| formula | method | remark | thermodynamic energy threshold E_thr at 0 K [eV] |
|---|---|---|---|
| gas-phase dissociative electron attachment e⁻ + PH2(NEt2) → PH2⁻ + NEt2 | r²SCAN-D4//ωB97X-D3(BJ) | not checked against measurements | 1.29 |
| process SnOBr2(g) + e⁻ → SnOBr(g) + Br⁺(g) + 2e⁻ | ωB97M-V//ωB97X-D3(BJ) | not checked against measurements | 13.88 |
| gas-phase dissociative ionization e⁻ + MgCp(SH) → MgCp + SH⁺ + 2 e⁻ | PBE0-D3(BJ)//ωB97X-D3(BJ) | not checked against measurements | 13.89 |
| gas-phase dipolar dissociation e⁻ + RuF(CO)3 → RuF(CO)2⁻ + CO⁺ + e⁻ | r²SCAN-D4//ωB97X-D3(BJ) | not checked against measurements | 12.46 |
| gas-phase dissociative ionization e⁻ + BMe(NMe3) → B(NMe3) + CH3⁺ + 2 e⁻ | CCSD(T)//ωB97X-D3(BJ) | not checked against measurements | 13.34 |
| the gas-phase dissociative ionization e⁻ + InH(OEt) → In(OEt) + H⁺ + 2 e⁻ | r²SCAN-D4//ωB97X-D3(BJ) | not checked against measurements | 14.63 |
| Se(NH2)⁺ formation from gas-phase SeCl(NH2) (e⁻ + SeCl(NH2) → Se(NH2)⁺ + Cl + 2e⁻) | ωB97M-V//ωB97X-D3(BJ) | not checked against measurements; spin-contaminated | 11.09 |
| gas-phase dissociative ionization e⁻ + MoOCl(NEtMe) → MoOCl⁺ + NEtMe + 2 e⁻ | B2GP-PLYP-D3(BJ)//ωB97X-D3(BJ) | not checked against measurements; a ground state's spin is unsure | 11.72 |
| I⁻ formation from gaseous HfOI by electron-induced ion-pair dissociation, leaving HfO⁺ | ωB97M-V//ωB97X-D3(BJ) | not checked against measurements | 7.66 |
| the gas-phase dissociative electron attachment e⁻ + SiMe3(CH2tBu) → SiMe2(CH2tBu)⁻ + CH3 | r²SCAN-D4//ωB97X-D3(BJ) | not checked against measurements | 2.72 |
| gas-phase dissociative ionization e⁻ + SiMeCl → SiMe + Cl⁺ + 2 e⁻ | r²SCAN-D4//ωB97X-D3(BJ) | not checked against measurements | 17.54 |
| the gas-phase dissociative ionization e⁻ + MgCpBr → MgBr⁺ + Cp + 2 e⁻ | ωB97M-V//ωB97X-D3(BJ) | not checked against measurements | 11.16 |